First-principles data

PBE predicts that rock-salt InN ((001)-plane biaxial strain: +1.5%, cell clamped out of plane) has an energy relative to the unstrained cell of 5.930 meV/atom and a mean in-plane stress, positive in tension of 4.892 GPa. PBE predicts that Hf2MgCaP4 (space group P4/mmm) has a bulk modulus of 98 GPa.